DFT results

compound  system  method  remark  result
clean rhodium (111) surface  ordered monolayer of the amine C6H7N (R-NH2 → RNH2*, R = phenyl), 4.6 × 10¹⁴ molecules/cm², 2 per cell  rev-vdW-DF2  not every molecule is bonded to the surface  average number of molecule–surface bonds 0.5 per molecule; bond length between the molecule's anchoring N atom and the substrate Rh 2.15 Å
clean (-111) surface of monoclinic ZrO2  ordered monolayer of the carboxylic acid C13H10O2 (R-COOH → RCOO* + H*, R = biphenyl-4-yl, H* on a surface anion), 4.51 × 10¹⁴ molecules/cm², 2 per cell  rev-vdW-DF2  -  average number of molecule–surface bonds 1.5 per molecule; average adsorbate–substrate bond length d(O–Zr) 2.23 Å